Simulation summary

HSE06 gives interstitial C near the interface of SiO2 on the polar faces of 4H-SiC (model 3) (0.6 Å into the amorphous SiO2 from interface 2, the C face, (000-1), of 4H-SiC against SiO2, bonded to 1 C + 1 O at charge +2, bonded to 1 C + 1 H + 2 Si at charge -2) (remark: one site in one model) a net spin moment (charge state 0) of 0.00 μB, a length of the C atom's shortest bond, to O (charge state 0) of 1.238 Å and an intrinsic atomic orbital (IAO) charge of the C atom (charge state 0) of 0.05 e.
r²SCAN+rVV10//rev-vdW-DF2 predicts that Ni(CH3CH(CH3)NCHCHNC(CH3)CH3)(iPr-dad) adsorbed on Ni/Si-terminated NiSi(010) (axes b < a < c) (iPr-dad: 1,4-diisopropyl-1,4-diazabutadiene) (remark: the same calculation in rev-vdW-DF2 missed its lab check; some starts fell apart, so it may be short-lived) has a formation energy (against Ni(s), CH4(g), NH3(g) and H2(g)) of 13.53 eV.
PBEsol predicts that the band of the C-H stretch of CH3 bonded to N (the lower in wavenumber of 2 such; one mode per cell) at the reacting site after the step SiMe3(NMe2) → SiMe3* + NMe2* on (2×1)-O on Mo(110), 0.5 ML, threefold hollow adsorption (1.1 nm² cell) (remark: such values missed their lab check in r2SCAN+rVV10; the product may have lower forms) has a harmonic wavenumber of 2667 cm-1.
harmonic transition-state theory on rev-vdW-DF2 predicts that the reaction Ru(acac)2(CO)2* → Ru(acac)(CO)2* + acac* on Al-terminated RuAl(100) precovered with 1.9 acac per nm² (1.61 nm² cell, acac: acetylacetonate) (remark: this method missed its lab check on clean surfaces' barriers; the barrier may be far too high, as the path may not begin at the reactant's lowest pose; any barrier to entering the layer is left out; may be too fast, as any rise to the separated fragments isn't counted) has a log10 of the reaction probability per collision from the gas (300 °C, if the layer doesn't block it) of 0.0.
r²SCAN+rVV10 gives a rutile TiO2/ZrO2 (101) superlattice (2 and 2 cation planes in turn, stress-free, space group P21/c) (remark: not checked against measurements) a mean bond length of Ti of 1.959 Å, a shortest bond of Ti of 1.882 Å, an effective coordination number of Ti of 5.7, a largest displacement of Ti from its ideal site of 0.14 Å, a mean bond length of Zr of 2.089 Å and a shortest bond of Zr of 2.064 Å.
HSE06 predicts that Mg(In)–Zn(In) in bixbyite indium sesquioxide (Ia-3) (charge -1, spin 1/2, on the In site with 6 O at a mean 2.18 Å and the In site with 6 O at a mean 2.19 Å, about C1 symmetry, nucleus: Zn with 5 O at 2.01 to 2.24 Å, part of the defect, 2.67 Å from the atom with the most spin) (remark: this charge is never the stable one) has a quadrupole coupling eQVzz/h of ⁶⁷Zn of 17.3 MHz, a field-gradient asymmetry η of 0.22, a net spin on the atom (in its Voronoi cell) of 0.001 electrons, a net s spin on the atom (in its PAW sphere) of -0.004 electrons, a net p spin on the atom (in its PAW sphere) of -0.004 electrons and a net d spin on the atom (in its PAW sphere) of 0.010 electrons.
PBEsol ΔSCF on r²SCAN+rVV10 geometries predicts that a Cl atom (bonded to Al of the surface) of reacted SiHCl3 (split into Cl2HSi (on Al) and Cl (on Al)) on uncovered (111) face of aluminum (coverage 0.91 per nm²) (remark: its lab check passed, but had no case like this; other products may be lower) has a core-level Cl 2p3/2 binding energy (from the Fermi level, calibrated to one measured line) of 198.25 eV.
PBEsol at r²SCAN's lattice gives W(Hf)–H(i) in hafnium zirconate (Pc) (polar orthorhombic phase, Hf and Zr in alternate (001) planes, charge +1, C1 symmetry, local vibrational mode: the highest of 3, mainly a stretch of O-H) a harmonic wavenumber of 3357 cm-1.
HSE06 on r²SCAN+rVV10 geometries predicts that polar orthorhombic (Pca21) Hf0.5Zr0.5O2 with Si on 6.25% of the cation sites and uncompensated vacancies on 1.56% of the O sites (stress-free, one quasi-random Hf15Zr15Si2O63 cell) (remark: not checked against measurements) has a calculated band gap (counting any defect levels) of 3.69 eV.
harmonic transition-state theory on r²SCAN+rVV10//rev-vdW-DF2 gives the surface reaction SiBr3N(CH3)2_ads → SiBr2N(CH3)2_ads + Br_ads on C54-type TiSi2(131) terminated by both Si and Ti atoms (axis convention a < b < c) (remark: the same calculation in rev-vdW-DF2 missed its lab check on barriers; no saddle was found on the path) a log10 of the forward rate constant in s⁻¹ (200 °C) of 11.8, a log10 of the forward rate constant in s⁻¹ (300 °C) of 11.9, a log10 of the forward rate constant in s⁻¹ (400 °C) of 12.1 and a log10 of the reaction probability per collision from the gas (300 °C) of 0.0.
HSE06 gives the point defect B(O) in zircon (ZrSiO4) (with the pure elements as reservoirs) (remark: not checked against measurements) a formation energy with Fermi level at valence band top (charge -2) of 19.43 eV and a formation energy with Fermi level at valence band top (charge -3) of 25.26 eV.
r²SCAN+rVV10 predicts that an Al atom (in C4H10AlO; bonded to O and C, and to 2 N and 2 Ti of the surface) of the adsorbed product of the step AlMe2(OiPr) → AlMe(OiPr)* + Me* on clean (100)-oriented TiN surface (coverage 0.86 per nm²) (remark: the program warned about the relaxation's electronic state; the product may have lower forms) has a height above the adsorbate-free surface's top heavy atom of 1.7 Å.
PBEsol on HSE06 geometries predicts that Li on Zn's site next to interstitial F in InGaZnO4 (P2/m) (Ga and Zn ordered in rows, charge -1, spin 1/2, about C1 symmetry, nucleus: Ga with 1 F at 1.87 Å and 5 O at 1.90 to 2.14 Å, 2.14 Å from the atom with the most spin) (remark: the isotropic part lacks core polarization) has an isotropic ⁶⁹Ga hyperfine coupling a of -36.4 MHz and an axial ⁶⁹Ga hyperfine coupling b (A∥ = a + 2b) of 0.65 MHz.
B3LYP-D4/C-PCM gives the second intermediate in the aqueous cleavage of the Si-N bond of Si(OSiH3)(NH2)2-NHSiH3 (a cluster model of silicon oxynitride) by H2F3⁻ (3 further explicit waters, etchant at 1 mol/L, associative path; at this point: adduct) a Si-N distance (bond to the leaving group) of 1.714 Å, a Si-F distance (new bond) of 1.720 Å and an angle between the new bond and the bond to the leaving group of 91 degrees.
PBEsol on HSE06 geometries predicts that Pd on Zr's site in monoclinic ZrO2 (P21/c) (charge +1, spin 1/2, about C1 symmetry) (remark: a lower, rearranged state exists) has a net spin on all the O atoms of 0.86 electrons, a net spin on all the Pd atoms of 0.16 electrons and a net spin on all the Zr atoms of -0.02 electrons.
ωB97X-D3(BJ) predicts that the product complex of the gas-phase silylation Mo(CH2CHCH2)Cp(CO)2 + Si2Cl6 → Mo(SiCl3)Cp(CO)2 + SiCl3CH2CHCH2 (singlet) has a Si-C distance (bond that the reaction forms) of 1.85 Å and a Si-C Mayer bond order (bond that the reaction forms) of 1.10.